formula; method; remark; result
cubic ZnS(110)/orthorhombic Si2N2O(110); r2SCAN+rVV10; -; "work of separation 0.764 J/m²; shortest distance across 1.95 Å; interface dipole -0.782 eV"
rhombohedral MnTiO3(0001)/cubic PbSe(111); r2SCAN+rVV10; -; "work of separation 0.735 J/m²; shortest distance across 2.55 Å; interface dipole -0.739 eV"
tetragonal YB4(100)/rhombohedral Sb2TeSe2(0001); r2SCAN+rVV10; this method failed a lab check: work of separation; work of separation 1.60 J/m²
hexagonal Sc5Si3(0001)/hexagonal AuSn(0001); r2SCAN+rVV10; -; "work of separation 3.25 J/m²; shortest distance across 2.49 Å; contact potential -2.21 eV"
cubic Ca(110)/rhombohedral CaGa2As2(11-20), lattice match 3; r2SCAN+rVV10; this method failed a lab check: work of separation; work of separation 1.78 J/m²
cubic Sc4C3(100)/cubic MgS(100); r2SCAN+rVV10; -; "work of separation 0.836 J/m²; shortest distance across 2.52 Å; interface dipole -0.0498 eV"
Fm-3m NaBr(100) on I-42d ZnSnSb2(100); r2SCAN+rVV10; -; "work of separation 0.115 J/m²; shortest distance across 3.37 Å; interface dipole 0.0288 eV"
Fm-3m Au(100) on C2/m AlNbO4(001), fit 2; r2SCAN+rVV10; this method failed a lab check: work of separation; work of separation 0.615 J/m²
Im-3m V(100) on Fm-3m YSb(100); r2SCAN+rVV10; -; "work of separation 2.84 J/m²; shortest distance across 2.85 Å; contact potential -0.337 eV"
rhombohedral Bi2Se3(0001)/tetragonal Cu2S(102); r2SCAN+rVV10; -; "work of separation 0.513 J/m²; shortest distance across 2.43 Å; interface dipole -0.405 eV"
hexagonal BaNiO3(10-10)/hexagonal AlN(11-20); r2SCAN+rVV10; -; "work of separation 0.932 J/m²; shortest distance across 1.97 Å; interface dipole -2.66 eV"
orthorhombic TlI(010)/cubic Si(100), lattice match 3; r2SCAN+rVV10; -; "work of separation 0.646 J/m²; shortest distance across 2.55 Å; interface dipole -0.827 eV"